Formula & Symmetry & Method & Remark & Electron effective mass m* [mₑ] \\
\hline
monoclinic GaIn$_{3}$Se$_{3}$S & Cm & r2SCAN+rVV10 & - & 0.14 \\
SnPtO4 & I41md & AM05 & - & 0.44 \\
RbKAuBi & Ama2 & r2SCAN+D3(BJ)-ATM & - & 0.29 \\
rhombohedral YRbTe$_{2}$ & R$\bar{3}$m & HSE06 & - & 0.48 \\
cubic IrSrCsH$_{6}$ & F$\bar{4}$3m & AK13 & doubtful & 2.24 \\
monoclinic ZnCdCaTe$_{2}$Se & C2 & r²SCAN & - & 0.17 \\
triclinic BiSbS$_{2}$Br$_{2}$ & P$\bar{1}$ & LAK & - & 0.34 \\
tetragonal InCsS$_{2}$ & I$\bar{4}$m2 & PBEsol & - & 0.23 \\
Ba1 N2 Ti1 & P4/nmm & r²SCAN & doubtful & 0.31 \\
tetragonal MgBaO$_{2}$ & P4/nmm & r²SCAN & - & 0.52 \\
MgZnGeSiP4 & I-4 & PBEsol+U & - & 0.43 \\
CaAgTeCl & R-3m & r2SCAN+D4 & - & 0.29 \\
orthorhombic ordered CaSe$_{0.25}$Te$_{0.75}$ & Cmmm & MN15-L & doubtful & 0.36 \\
CsKRb3F5 & Cm & r²SCAN & - & 0.47 \\
rhombohedral LuNaAs$_{2}$O$_{6}$ & R3 & r2SCAN+D3(BJ)-ATM & - & 0.87 \\
orthorhombic B$_{2}$NP & Pmn2$_{1}$ & r²SCAN & - & 0.61 \\
orthorhombic SnTiS$_{4}$ & P222$_{1}$ & SOGGA & - & 0.66 \\
trigonal PGaSO$_{6}$ & P312 & r²SCAN & - & 0.54 \\
cubic AlLiRb$_{2}$Cl$_{6}$ & Fm$\bar{3}$m & PBEsol & - & 0.52 \\
orthorhombic PdTl$_{2}$F$_{3}$Br & Amm2 & r²SCAN & - & 0.93 \\
monoclinic K$_{2}$Cs$_{2}$RbF$_{5}$ & C2/m & HSE06 & - & 0.47 \\
cubic CaSrGe & F$\bar{4}$3m & GLLB-SC & - & 0.48 \\
monoclinic Ag$_{2}$Y$_{2}$Te$_{3}$Se & Cm & WC & - & 0.60 \\
monoclinic NbTaO$_{2}$I$_{4}$ & Cm & r2SCAN+D3(BJ) & doubtful & 0.90 \\